Computed values

TiSbTe4 (space group C2/m) by r2SCAN+rVV10 → spectral position of the reflectivity minimum 610 nm, reflectance at the dip minimum 40 %
HoIn (space group Pm-3m) by DFT-r2SCAN → second-order elastic constant C11 72.0 GPa, second-order elastic constant C12 59.7 GPa, second-order elastic constant C44 51.4 GPa
LaGe3N5 (space group P212121, orthorhombic) by r2SCAN + SOC → spin splitting of the valence band 0.00 meV, conduction band spin-splitting energy 0.00 meV
Mg2RhAu3 (space group Pm, monoclinic) by DFT-r2SCAN → reflectance (λ = 450 nm) 60 %, reflectance (λ = 550 nm) 59 %, reflectance (λ = 633 nm) 60 %, reflectance (λ = 650 nm) 60 %
KPbYBr6 (space group P-31c) by r2SCAN shifted to the HSE06 gap + SOC → ordinary index no at 589 nm (E ⊥ c) 1.98, c-axis refractive index at 589 nm 1.91
Y2PdAu8 (space group Immm, orthorhombic) by DFT-r2SCAN → V/N 19.6 Å^3/atom
In3CrCl6 (space group R-3c) by r2SCAN+U+rVV10 → abs(CQ) for Cr 0.108 MHz, highest zero-field quadrupole resonance frequency of the Cr nuclei 0.054 MHz, Vzz(Cl) 10.2 ×10²¹ V/m², EFG asymmetry parameter η at the Cl site 0.31, abs(CQ) for Cl 20.2 MHz, highest zero-field quadrupole resonance frequency of the Cl nuclei 10.3 MHz
Na5PS4Cl2 (space group Amm2) by DFT-r2SCAN → Vzz(P) 0.47 ×10²¹ V/m², EFG asymmetry parameter η at the P site 0.44, Vzz(Cl) -1.79 ×10²¹ V/m², EFG asymmetry parameter η at the Cl site 0.95, abs(CQ) for Cl 3.54 MHz, highest zero-field quadrupole resonance frequency of the Cl nuclei 2.02 MHz